Calculated properties

crystal	space group	system	functional	result
Zr3Ti2TaN6	C2/m	O substituting for N (site 2 of 2), 1 in 18	HSE06	DOS near EF (about ±0.4 eV) 0.322 states/eV per atom
orthorhombic Y3Cu4Si3Ge	No. 44	-	PBEsol	DOS near EF (about ±0.4 eV) 0.242 states/eV per atom; excess enthalpy over a mechanical mixture of Immm Y3Cu4Si4 and Immm Y3Cu4Ge4 -3.078 meV atom⁻¹
YPdGa2Al4	P4/mmm	-	WC	DOS near EF (about ±0.4 eV) 0.220 states/eV per atom
L10 iron platinum	-	Ga_Fe, substituted fraction x = 1/16	r2SCAN+rVV10	DOS near EF (about ±0.4 eV) 0.582 states/eV per atom; degree of spin polarisation around EF -54.41 %; maximum local spin moment 3.328 μ_B